Compound, Symmetry, Case, Theory, Result
Mg6NiO8, "Fm-3m, cubic", -, MACE-MPA-0+D3(BJ) (machine-learned potential), bulk elastic modulus 142 GPa
RuRhAl12, "Amm2, orthorhombic", -, mBEEF, electronic density of states near the Fermi level (within about 0.4 eV) 0.317 states/eV per atom
Be3ZnTe4, "P-43m, cubic", "B_Be defect, 16.7% B", r2SCAN, length of lattice vector a 5.754 Å; average of the 4 shortest interatomic distances from the doping site 2.431 Å; volumetric strain based on volume per atom -1.106 %
HfZr2Rh3, "Immm, orthorhombic", "(001)-oriented surface, 14.9 Å film", SCAN+rVV10, work function φ 4.06 eV
FeSi-type PdAl, -, "Nb_Al defect, 1 in 16", optB88-vdW, electronic density of states near the Fermi level (within about 0.4 eV) 0.229 states/eV per atom
Sc4InAlN6, "P3m1, trigonal", "O_N defect (site 1 of 6), 1 in 24", MACE-MPA-0+D3(BJ) (machine-learned potential), substitution energy -2.96 eV
Hf2CN4, "P-3m1, trigonal", "(11-20)-oriented surface, 8.8 Å film", PBEsol, ionization potential 4.99 eV
MgNiP2O7, "C2, monoclinic", "N_O defect (site 1 of 4), 1 in 21", PBEsol, substitution energy 4.10 eV